First-principles data

r2SCAN+U predicts that SrMn3O4 in Cc has a net magnetization of 0.00 μB/atom.
the learned potential PET-MAD, at its own relaxed structure and not DFT's gives La3TiO6 in P-1 a V_0 (MLIP-relaxed structure) of 14.42 Å^3/atom, a MLIP formation energy (MLIP-relaxed structures) of -3.560 eV per atom and a MLIP energy above competing phases (MLIP-relaxed structures) of 43 meV per atom.
r²SCAN predicts that SrC2 in P-1 has a ρ_calc of 3.63 g/cc and a crystal binding energy relative to isolated atoms of 5.76 eV per atom. Experiment gives SrC2 (tetragonal, I4/mmm) a density of 3.2 g/cm³.
vdW-DF-cx predicts that Tl4Sb4TeS7 in P1 has a calculated minimum direct energy gap of 0.65 eV.
r2SCAN+U+rVV10 gives KFe(HAsO4)(H2AsO4)2·H2O in Pc a heat of formation of -1.39 eV per atom.
r2SCAN+U predicts that Mg2Fe3SbO9 in P63/mcm has a volume of 11.0 Å^3/atom.
HSE06 predicts that Mg3IrO6 in R-3 has a calculated minimum direct energy gap of 2.00 eV, a ρ_calc of 5.56 g/cc and a decomposition energy (negative if stable) of 43 meV per atom.
r2SCAN+U+rVV10 gives CoInF7 in C2/c (remark: the magnetic order is undecided) a net magnetization of 0.11 μB/atom.